DFT results

Si3H8* dissociation to SiH3SiH2SiH2* and H* on CH3CH(CH3)O-precovered (4.4 nm⁻²), Si-terminated C54-TiSi2(111), in-plane cell area 1.36 nm²; harmonic transition-state theory on r2SCAN+rVV10//rev-vdW-DF2 (remark: the same calculation in rev-vdW-DF2 missed its lab check on clean surfaces' barriers; the layer has a lower arrangement that the search missed; the saddle has no imaginary mode on a rigid slab; the surface itself rearranges; counts from the reactant's rearranged layer; the top may be too high, as its layer is in a higher form than the reactant's; the search may have missed a lower arrangement of the layer; the barrier may be too low, as DFT didn't follow the whole path); log10 of the reactive sticking coefficient at 300 °C, neglecting site blocking by the layer: -20.1
vertically stacked bilayer of SnSSe over ZrS2 (SnSSe ordered S-Sn-Se from below) in AbC AbC stacking, sites labeled bottom to top, uppercase for anions and lowercase for cations, strained to the same lattice parameter; r2SCAN+rVV10 (remark: not checked against measurements); zone-center VBM energy with the top-side vacuum level set to zero: -6.273 eV; contribution of layer 1 from the bottom to the valence band maximum: 0.00 %; contribution of layer 2 from the bottom to the valence band maximum: 100 %; CB edge position (M point) vs. top vacuum level: -5.113 eV; layer 1 contribution to the CBM (layers counted from the bottom): 48 %; layer 2 contribution to the CBM (layers counted from the bottom): 52 %
fluorinated m-HfO2(-111) at a coverage of 18.3 F atoms nm⁻², Zr atom (bonded to 4 Cl, and to 3 F of the surface) of intact adsorbed ZrCl4, coverage 0.76 × 10¹⁴ cm⁻²; r2SCAN on r2SCAN+rVV10 geometries (remark: the surface is metastable, as it has a lower form; partly dissociated, with a bond stretched by over 18%); net Bader charge of the zirconium atom in the ground state: 2.45 e; Bader charge on Zr in the core-hole state, including the charge of the hole: 2.42 e; extra electrons in the adsorbate's Bader volumes with the core hole relative to the ground state (overestimate of charge transfer): 0.18
Al_Si in the a-HfO2/a-SiO2 stack between TiN(001) contacts with 1.7 excess O per nm², 9.9 Å from the electrode's outer plane at interface 2 (with the amorphous SiO2) and 0.9 Å from the boundary between the oxides, in the amorphous SiO2, at a site bonded to 4 O, 8.6×10¹³ per cm²; LAK (remark: one site in one model; includes a wider rearrangement of the stack; a lone defect's would differ; not checked against measurements); formation energy at the electrode's Fermi level (against fcc Al and Si): -2.33 eV
an O vacancy holding one H in amorphous In-Sn oxide (In:Sn = 9:1), mean over sites; r²SCAN (remark: a learned potential made the glass; not checked against measurements; the RPA puts such levels lower in energy; some of its traps are shallow in r2SCAN, and may ionise in a larger cell; leaves out sites that trap nothing; at some sites another trap is over 1 eV lower); charge-state transition level (+/−) under the CBM: -1.76 eV; CTL (+1/-1) depth from the CBM, including any downhill hop at each charge: -1.79 eV
the reaction SiH3Cl* → SiH3* + Cl* on Si-terminated IrSi(011) (axes b < a < c) precovered with 8.9 Cl per nm², 1.57 nm² cell; r2SCAN+rVV10//rev-vdW-DF2 (remark: not checked against measurements); energy of reaction with all species adsorbed separately: -0.72 eV
an O vacancy near the interface of amorphous SiO2 on β-Ga2O3(010), 0.8 Å into the β-Ga2O3 from interface 1, at a site bonded to 2 Ga + 1 Si, Fermi level at the VBM of β-Ga2O3, against O2 molecules; HISS (remark: one site in one model; includes a wider rearrangement of the stack; not checked against measurements); defect formation energy E_f for q = +2: -1.76 eV
H-covered Si(111), neutral N atom on Si's site, A = 1.15 nm² per surface cell; rev-vdW-DF2//r2SCAN+rVV10 (remark: r2SCAN+rVV10 missed its lab check; includes a rearrangement of the surface); segregation energy to the first (surface) atomic layer, referenced to the eighth layer (negative if favorable): -0.87 eV; segregation energy from the eighth atomic layer to the second atomic layer (negative if favourable): -0.59 eV; E_seg(8→3) (negative = favourable): -0.38 eV; segregation energy from layer 8 to layer 4, negative if favorable: -0.12 eV
interstitial F at the metastable form of the coincidence interface of tetragonal MoSi2(110) with O-terminated α-quartz SiO2(0001), one solute atom per 1.59 nm², with SiO2 strained 4.4% and 4% to fit a 9:7 surface-cell match at 19° rotation; RPBE (remark: the same calculation in r2SCAN missed its lab check; an idealized interface, with no sites tried inside the SiO2; the partner has distorted; the clean interface may be only metastable; the conductor would break within itself first; the fracture surfaces are metastable; the bare oxygen-rich face may have a lower form); ΔW_sep per solute atom (Rice-Wang), solute on the MoSi2 fracture surface, negative for embrittlement: -0.45 eV
a Si dangling bond (backed by three Si) near the interface of HfO2 on Si(001), 0.7 Å into the Si from interface 2, the lower (001) face of Si against HfO2, total charge 0, reaction: Si-H + H′2 → Si-H′ + HH′; HSE06 (remark: one path at one site in one model; this method missed its lab check); E_a,fwd: 1.74 eV; backward barrier: 1.42 eV; energy difference between final and initial states, E_f − E_i: 0.32 eV
third intermediate in the aqueous cleavage of the Si-N bond of SiF3-N(SiH3)2 (a cluster model of silicon nitride) by water (helped by acetic acid), 3 further explicit waters, etchant at 1 mol/L, associative path; at this point: adduct; B3LYP-D4/C-PCM; d(Si–N) for the bond to the leaving group: 2.003 Å; internuclear separation R(Si–O) of the new bond: 1.640 Å; entering group–reaction centre–leaving group bond angle: 87 deg
Pca2_1 Hf0.5Zr0.5O2(001) ferroelectric capacitor with Si-terminated CoSi2(001) electrodes under short-circuit boundary conditions, 8 cation planes thick, ordered alloy, fluorite-type CoSi2 strained to fit the film, abrupt single-domain model, polarization counted from cubic fluorite, with 1/2 O removed for each outermost cation at its top interface, polarized toward the top interface; LDA on r2SCAN+rVV10 geometries (remark: not checked against measurements; the electrode is strained by up to 5.1%; includes any change in the interface's reconstruction); energy of the oxygen-poor interface relative to the stoichiometric one (uncorrected, chemical potential set by O2 at 0 K): 5.02 eV per O removed
freestanding Hf0.5Zr0.5O2 membrane with (001) faces and 6 cation layers, derived from the polar oIII polymorph (Pca2_1), polar axis c, Hf and Zr in alternating planes, 1×2 cell, with 2 OH⁻ on the positive face and 2 H⁺ on the negative face, doped with 1 Ca for Hf and 1 O vacancy per 53 Å² cell, dopants in the outermost cation layer at the negative face; LDA on r2SCAN+rVV10 geometries (remark: not checked against measurements); Ca incorporation energy per Ca (rock-salt CaO in, monoclinic HfO2 out): -1.068 eV per Ca
SiH3Cl adsorbed on Si-terminated TaSi2(10-12) precovered with 9.2 Cl per nm², 1.53 nm² cell; rev-vdW-DF2 (remark: this method missed its lab check on clean surfaces; the surface itself rearranges; the layer rearranges into a lower form than its reference; may include a further rebuilding of the surface; the layer is metastable); energy of adsorption (negative = exothermic): -0.26 eV
hydroxylated α-Al2O3(0001) with a bridging OH density of 15.3 nm⁻², band of the O-H stretch of OH bonded to two Al (the higher in wavenumber of 2 such; 3 modes per cell) at the reacting site before the step Ru(chd)(CO)3 → Ru(chd)(CO)2* + CO (chd = 1,3-cyclohexadiene), in-plane cell area of 1.4 nm²; rev-vdW-DF2; average interatomic distance in the bonds that stretch: 0.968 Å
beta-Si3N4 [P63/m], P on N's site, 6h N site, charge -2, P relaxed off the site, no free-carrier scattering, averaged over directions; r2SCAN + T-matrix and Boltzmann transport (remark: this method missed its lab check on dopants that give free carriers; the defect's scattering is probably a little low; this method makes the pure crystal's conductivity far too high; a defect's relative effect may be much too large); defect concentration giving Δκ_L/κ_L,0 = −10% at 300 K: 3.6e+18 cm^-3; defect concentration giving Δκ_L/κ_L,0 = −50% at 300 K: 5.3e+19 cm^-3